Calculated properties

compound  symmetry  case  functional  result
GaAl2As3  P3m1  +0.5% biaxial strain in the (0001) plane  DFT (r2SCAN)  lattice constant a 4.033 Å; lattice constant c 9.803 Å; density 4.189 g/cm³; mean distance to the nearest neighbour 2.459 Å; shortest distance from As to its first shell of neighbours 2.457 Å; longest distance from As to its first shell of neighbours 2.468 Å
La2PdNiAl6  P4mm  -  DFT (PBE)  lattice constant a 4.341 Å; lattice constant c 10.60 Å
MnZnS2  Cm  -2% biaxial strain in the (010) plane  DFT (PBEsol)  lattice constant a 6.359 Å; lattice constant b 3.887 Å; lattice constant c 6.536 Å; density 4.005 g/cm³; mean distance to the nearest neighbour 2.287 Å; shortest distance from Zn to its first shell of neighbours 2.297 Å
HfSnO4  P-4m2  at 3 GPa  DFT (PBE)  lattice constant a 3.579 Å; lattice constant c 5.349 Å; density 8.753 g/cm³; mean distance to the nearest neighbour 2.046 Å